Calculated properties

compound & case & method & remark & ⁶⁹Ga principal hyperfine coupling constant (smallest in magnitude) [MHz] & intermediate-magnitude principal value of the ⁶⁹Ga hyperfine tensor [MHz] & largest-magnitude principal value of the ⁶⁹Ga hyperfine tensor [MHz] \\
\hline
α-GaN & fluorine–indium complex (FN–InGa), charge +1, spin 1/2, about Cs symmetry, nucleus: Ga with 4 N at 1.93 to 1.97 Å, 5.52 Å from the atom with the most spin, mean of 2 alike & HSE06 & this charge is never the stable one; the isotropic part lacks core polarization & 19.6 & 19.8 & 23.1 \\
β-Ga2O3 & carbon–tin complex (CO–SnGa), charge 0, spin 1/2, on the Ga site with 6 O at a mean 2.00 Å and the O site with 3 Ga at a mean 1.87 Å, about Cs symmetry, nucleus: Ga with 3 O at 1.86 to 1.89 Å and 1 C at 1.87 Å, 1.87 Å from the atom with the most spin, mean of 2 alike & HSE06 & this charge is never the stable one; the isotropic part lacks core polarization & -159 & -174 & -178 \\